At the r2SCAN+rVV10 level, the reaction PhSH → SPh* + H* (by S-H scission; PhSH = benzenethiol) on bare Cu(111) slab (surface cell area 0.88 nm²) shows a Bader partial charge on the reacting Cu atom in the transition-state structure of 0.12 e, a Bader partial charge on the reacting S atom in the transition-state structure of -0.12 e and a Bader partial charge on the reacting H atom in the transition-state structure of -0.03 e.